Simulation summary

crystal; system; theory; remark; result
thermal ALD of Ni on Ni(111) from Ni(Me-amd)2, then CH3CH2OH; doses: 10 Pa for 2 s then 100 Pa for 10 s, with 5 s purges, Me-amd: N,N'-dimethylacetamidinate; a mean-field microkinetic model on rev-vdW-DF2 (worse than guessing on published processes); "this model missed its lab check; may miss an oxide, with no Hubbard U; the model has no sink for the precursor's carbon, so any that stays limits growth; no growth of Ni, with solid C favoured; that may be false, as this functional puts deposition too far uphill"; "net Ni growth per cycle (100 °C) 0.00 atoms/nm²; net Ni growth per cycle (200 °C) 0.00 atoms/nm²; net Ni growth per cycle (300 °C) 0.00 atoms/nm²; net Ni growth per cycle (400 °C) 0.00 atoms/nm²"
Ni(CH₂CHCH₂)₂/SiH₂I₂ thermal ALD of NiSi on Ni/Si-terminated NiSi(010), cell axes ordered b < a < c; doses: 10 Pa for 2 s then 100 Pa for 10 s, with 5 s purges; a mean-field microkinetic model on optB88-vdW//rev-vdW-DF2 (worse than guessing on published processes); "this model missed its lab check; growth from the precursor alone may be false; the precursor already loosens a ligand as it lands; the model has no sink for the precursor's carbon, so any that stays limits growth; some by-products' volatility is assumed; saturation is unsure, as dense layers rebuild the surface; no growth of NiSi, with solid C favoured; that may be false, as this functional puts deposition too far uphill"; "net Ni growth per cycle (100 °C) 0.013 atoms/nm²; net Si growth per cycle (100 °C) 0.0066 atoms/nm²"